Computed values

| compound | symmetry | case | method | remark | result |
|---|---|---|---|---|---|
| B1 CdO | - | +1.6% (001) biaxial strain | HSE06 | - | strain energy 3.792 meV atom⁻¹; avg. in-plane stress (+ = tension) 2.799 GPa |
| Cd2MgS2Te | I-4m2, No. 119 | - | PBEsol | - | shear modulus (VRH average) 15.74 GPa; Young's modulus (Voigt–Reuss–Hill average) 42.88 GPa; elastic modulus C11 82.58 GPa; elastic modulus C12 34.96 GPa; elastic modulus C13 45.64 GPa |
| MoO6RbSe | P312, No. 149 | +3% axial strain along [11-20] at fixed cross-section | PBEsol+DMFT | - | largest lasting magnetic moment of any d shell in the paramagnetic regime 0.171 μB; largest instantaneous d-shell magnetic moment 1.580 μB; quasiparticle mass enhancement 1.176 |
| F6GeSr | Fm-3m, No. 225 | - | PBEsol | - | electron band mass 0.66 mₑ |
| cadmoselite (CdSe) | - | - | PBEsol | without LO-TO splitting | highest Γ-point phonon frequency 186 cm^-1 |
| H | Pa-3, No. 205 | external pressure of 4 GPa | HSE06+D3 | doubtful: two programs disagree under rVV10 | cell parameter a 3.702 angstrom; ΔV/V0 -40.24 % |
| AsPdRu | P4/nmm, No. 129 | - | SOGGA11 | - | average volume per atom 16.1 Å³ per atom |
| Mg6AlIn | P4/mmm | - | PET-OMat-S (machine-learned potential) | - | average volume per atom 21.8 Å³ per atom |
| Ni2Pd7 | Fmmm | - | HSE06 | - | calculated electronic band gap 0.00 eV |
| ScAlN2 | P4/mmm | at 6 GPa | r2SCAN | - | ΔV/V0 -2.430 % |
| stannite CdCu2Se4Sn | I-42m, No. 121 | +4.5% axial strain along [001] at fixed cross-section | PBEsol | without LO-TO splitting | highest Γ-point phonon frequency 209 cm^-1 |
| AlGa3P4 | P3m1, No. 156 | - | PBEsol | - | average volume per atom 20.2 Å³ per atom |